DFT results

r2SCAN+rVV10 gives Hf1 Mg1 Se3 in R$\bar{3}$, rhombohedral an incompressibility of 68 GPa. r2SCAN+rVV10 gives Ca5Bi6NiO12Cl6 in Amm2 an E$_{form}$ of -2.11 eV atom⁻¹. r2SCAN predicts that As1 Cs5 I3 K1 in P2$_1$, monoclinic has a magnetic moment per atom of 0.00 μ_B/atom. r2SCAN predicts that HfTiO4 in I41/a has a V/N of 10.6 Å^3/atom. r2SCAN+U gives Ti5O8 in Cmcm a V/N of 12.0 Å^3/atom. r2SCAN+rVV10 gives Al2 Mn1 Te4 in P$\bar{3}$m1, trigonal a magnetic moment per atom of 0.00 μ_B/atom. r2SCAN gives As2 La2 Pt1 in P6$_3$/mmc, hexagonal a calculated density of 8.13 g cm⁻³, an energy relative to the most stable decomposition products of 8 meV atom⁻¹, an atomisation energy per atom of 5.47 eV atom⁻¹ and a DOS at the Fermi level of 0.13 per eV per atom. r2SCAN+rVV10 gives Zn2SeS in P-42c an E$_{form}$ of -0.89 eV atom⁻¹.